We ran HSE06 on oxygen-site sulfur adjacent to hafnium-site aluminum in monoclinic HfO$_{2}$ (remark: Al_Hf–S_O(+7) has rearranged away from the named sites; the host may rearrange around Al_Hf–S_O(+7); Al_Hf–S_O(+7) may not be converged; a level of Al_Hf–S_O may be missing) and found that its metastable (+6/+7) thermodynamic transition level above the valence band edge is 1.41 eV and its metastable (+6/+7) thermodynamic transition level below the conduction band edge is 4.28 eV.
We ran r2SCAN on a zirconium-site vacancy adjacent to zirconium-site hafnium in monoclinic O$_{2}$Zr [P2$_{1}$/c] (remark: the host may rearrange around Hf_Zr–v_Zr(-1); Hf_Zr–v_Zr can rearrange into a lower defect) and found that its metastable (−2/−1) thermodynamic transition level above the valence band edge is 1.36 eV.
When oxygen-site nitrogen adjacent to zinc-site magnesium in GaInO$_{4}$Zn [P2/m] (long-range-ordered alloy) is calculated with r2SCAN, the metastable (+2/+3) thermodynamic transition level above the valence band edge is -0.12 eV.
When a hafnium-site vacancy adjacent to hafnium-site tungsten in HfO$_{4}$Zr [Pc] (long-range-ordered alloy) is calculated with r2SCAN (remark: W_Hf–v_Hf can rearrange into a lower defect; a level of W_Hf–v_Hf may be missing), the metastable (−1/0) thermodynamic transition level above the valence band edge is 0.92 eV and the metastable (−2/−1) thermodynamic transition level above the valence band edge is 0.72 eV.